Computed values

| Formula | Symmetry | Functional | Remark | Slope of ln(magnetic moment) vs. ln(volume) | K [GPa] |
|---|---|---|---|---|---|
| YCrS3 | Pnma | r²SCAN | - | 0.27 | 88.5 |
| Y6In2C | Fm-3m | r²SCAN | - | 2.52 | 60.1 |
| Ba2Cu3RhF12 | R-3m | r²SCAN | - | 0.01 | 49.9 |
| Nd3Co11B4 | P6/mmm | r²SCAN | 4f moments left out | 1.63 | 165 |